DFT results

According to r2SCAN meta-GGA, the (110) surface of BaSrPdTiO6 (F-43m) has an E_surf of 1.27 J/m².
According to r2SCAN+rVV10, the (210) surface of cubic BaHgS2 (Pa-3) has an E_surf of 0.60 J/m².
At the r2SCAN meta-GGA level, trigonal Ca6Sc2O9 (P-31m) shows a calculated density of 3.43 g/cm^3, an energy relative to competing phases of 82 meV/atom and a crystal binding energy relative to isolated atoms of 6.04 eV/atom.
According to r2SCAN meta-GGA, the (100) surface of cubic YVRu2 (Fm-3m) has an E_surf of 1.70 J/m².
According to HSE06 hybrid DFT, monoclinic Cu2BeSiSe2S2 (C2) has a cell volume per atom of 18.3 Å^3/atom.
According to r2SCAN meta-GGA, triclinic Gd7Ti5O20 (P1) has an elastic shear modulus of 64 GPa and a Young's modulus E of 166 GPa.
When In2Se3 (orthorhombic) is measured, the density is 5.67 g/cm³. When In2Se3 (phase not stated) is measured, the cohesive energy is 3.05 eV per atom (heats of formation). According to r2SCAN meta-GGA, In2Se3 (Cmc21) has a calculated density of 5.46 g/cm^3, an energy relative to competing phases of -19 meV/atom and a crystal binding energy relative to isolated atoms of 3.16 eV/atom.
According to r2SCAN meta-GGA, Mg2TiO4 (P2/c) has an elastic shear modulus of 79 GPa and a Young's modulus E of 203 GPa.